Calculations on orthorhombic Li9Si2Ge (Immm) with MACE-MPA-0 (machine-learned potential) yield an isotropic shear modulus μ (Hill approximation) of 18.95 GPa, a VRH-averaged elastic modulus E of 47.13 GPa, a highest Γ-point phonon frequency of the simulation cell of 398.9 1/cm, an E_mix (ref. Li3Ge and Li3Si, both Fm-3m) of 2.174 meV atom⁻¹, a Poisson's ratio (Voigt–Reuss–Hill average) of 0.244 and an isotropic aggregate VP of 5.629 km/s.

With PET-MAD-S 1.6 (machine-learned potential), we obtain for orthorhombic CsAsS3 (Immm) an isotropic shear modulus μ (Hill approximation) of 4.90 GPa, a VRH-averaged elastic modulus E of 12.57 GPa, a highest Γ-point phonon frequency of the simulation cell of 486.4 1/cm, a Poisson's ratio (Voigt–Reuss–Hill average) of 0.284, an isotropic aggregate VP of 2.272 km/s and a transverse wave speed cT in a polycrystalline solid of 1.249 km/s.

With SevenNet-0 (machine-learned potential), we obtain for orthorhombic CoNi11Zn4C2 (Fmmm) an isotropic shear modulus μ (Hill approximation) of 55.64 GPa, a VRH-averaged elastic modulus E of 151.8 GPa, a highest Γ-point phonon frequency of the simulation cell of 786.7 1/cm, an E_mix (ref. Ni6Zn2C and Co6Zn2C, both P4/mmm) of 12.39 meV atom⁻¹, a Poisson's ratio (Voigt–Reuss–Hill average) of 0.364 and an isotropic aggregate VP of 5.606 km/s.

With PET-OMat-S (machine-learned potential), we obtain for monoclinic HgZn2Se3 (Cc) an isotropic shear modulus μ (Hill approximation) of 21.99 GPa, a VRH-averaged elastic modulus E of 57.58 GPa, a Poisson's ratio (Voigt–Reuss–Hill average) of 0.309, an isotropic aggregate VP of 3.613 km/s, a transverse wave speed cT in a polycrystalline solid of 1.899 km/s and a θD^el of 214.0 K.

Calculations on rhombohedral Co4Cu3 (R-3m) with PET-OMat-S (machine-learned potential) yield an isotropic shear modulus μ (Hill approximation) of 72.39 GPa, a VRH-averaged elastic modulus E of 190.1 GPa, a second-order elastic constant C11 of 301.2 GPa, a second-order elastic constant C12 of 123.0 GPa, a second-order elastic constant C13 of 93.35 GPa and a second-order elastic constant C33 of 305.0 GPa.

Calculations on monoclinic Nb3Mo2CrC4N2 (C2/m) with PET-OMat-S (machine-learned potential) (remark: not the ground state) yield an isotropic shear modulus μ (Hill approximation) of 147.3 GPa, a VRH-averaged elastic modulus E of 372.1 GPa, a highest Γ-point phonon frequency of the simulation cell of 666.8 1/cm, an E_mix (ref. Nb3Mo2CrN6 and Nb3Mo2CrC6, both C2/m) of -10.89 meV atom⁻¹, a Poisson's ratio (Voigt–Reuss–Hill average) of 0.263 and an isotropic aggregate VP of 7.733 km/s.

With PET-OMat-S (machine-learned potential), we obtain for monoclinic Y2Cr2CoAl (C2/m) an isotropic shear modulus μ (Hill approximation) of 38.48 GPa, a VRH-averaged elastic modulus E of 97.03 GPa, a highest Γ-point phonon frequency of the simulation cell of 310.8 1/cm, a Poisson's ratio (Voigt–Reuss–Hill average) of 0.261, an isotropic aggregate VP of 4.575 km/s and a transverse wave speed cT in a polycrystalline solid of 2.603 km/s.

With EAM (force field), we obtain for orthorhombic ZrAuCu2Ni2 (Imm2) an isotropic shear modulus μ (Hill approximation) of 54.11 GPa, a VRH-averaged elastic modulus E of 145.4 GPa, a highest Γ-point phonon frequency of the simulation cell of 371.8 1/cm, an E_mix (ref. ZrAuCu4 and ZrAuNi4, both F-43m) of 8.839 meV atom⁻¹, a Poisson's ratio (Voigt–Reuss–Hill average) of 0.344 and an isotropic aggregate VP of 4.575 km/s.